We ran DD-PBE0 on HSE06 geometries on the V(N)-V(Ga) associate in hexagonal GaN (charge -1, spin 1/2, about C1 symmetry, nucleus: Ga with 4 N at 1.93 to 1.95 Å, 1.93 Å from the atom with the most spin) and found that its ⁶⁹Ga quadrupole coupling constant is -9.80 MHz and its net spin within the atom's Voronoi cell is -0.002 electrons.